PBEsol gives C$_{2}$SiTa (P3m1) a DOS within ~0.2 eV of E$_{F}$ of 0.219 states/eV per atom.

optB86b-vdW predicts that ordered Zr$_{0.75}$Ti$_{0.25}$Si (Pm) (-3% uniaxial strain along [010]) has a DOS within ~0.2 eV of E$_{F}$ of 0.309 states/eV per atom.

LDA predicts that NiInSn intermetallic (P3m1) has a DOS within ~0.2 eV of E$_{F}$ of 0.421 states/eV per atom and a ⟨v$_{F}$⟩ of 7.043 10⁵ m/s.

PBEsol predicts that rock-salt LuS (Fm-3m) has a DOS within ~0.2 eV of E$_{F}$ of 0.404 states/eV per atom, a ⟨v$_{F}$⟩ of 9.552 10⁵ m/s, a G$_{VRH}$ of 51.23 GPa, a Hill-averaged Young's modulus of 134.2 GPa, a second-order elastic constant C$_{11}$ of 300.7 GPa and a second-order elastic constant C$_{12}$ of 25.95 GPa.